DFT results

Calculations on the gas-phase ion-pair formation e⁻ + BH2(iPr) → BH(iPr)⁺ (rearranged) + H⁻ + e⁻ with r2SCAN-D4//ωB97X-D3(BJ) (remark: not checked against measurements) yield a 0 K thermochemical threshold energy of 10.19 eV.

With ωB97M-V//ωB97X-D3(BJ), we obtain for the gas-phase dissociative ionization e⁻ + InMe2(GeH3) → InMe(GeH3)⁺ + CH3 + 2 e⁻ (remark: not checked against measurements) a 0 K thermochemical threshold energy of 8.61 eV.